DFT (r2SCAN) gives V substituting for Ag in AgAlO2 (P63/mmc) (1 in 8) a net spin magnetisation per cell of 3.942 μ_B.